Computed values

compound, system, functional, remark, result
interstitial H near the interface of SiO₂ on the polar faces of 4H-SiC, "1.5 Å into the amorphous SiO2 from interface 2, the C face, (000-1), of 4H-SiC against SiO2, bonded to 2 O at charge +1, bonded to 1 O at charge -1", HSE06, "one site in one model; a metastable level; includes a wider rearrangement of the stack; the H stays a proton, with its electrons on the stack's own atoms; not converged with the cell's size; its depth differs with its charge; this method missed its lab check; includes rebonding", "Franck–Condon level for 0 → -1 above the valence band top of 4H-SiC 3.17 eV; reorganization energy in the final charge state, q = 0 → -1 1.84 eV; mass-weighted distortion ΔQ (0/-1) 15.4 amu^½ Å"
O vacancy near where Al₂O₃ meets the (0001) face of 4H-SiC, "2.2 Å into amorphous Al₂O₃ from interface 2 (C face, (0001̄), of 4H-SiC), site bonded to 3 Al", HSE06, one site in one model; a metastable level; includes a wider rearrangement of the stack; not converged with the cell's size; a lower structure may be missing; this method missed its lab check; includes rebonding, "Franck–Condon level for +2 → +1 above the valence band top of 4H-SiC 3.00 eV; reorganization energy in the final charge state, q = +2 → +1 1.26 eV; Franck–Condon level for +1 → +2 above the valence band top of 4H-SiC 0.34 eV; reorganization energy in the final charge state, q = +1 → +2 1.40 eV; mass-weighted distortion ΔQ (+2/+1) 3.9 amu^½ Å"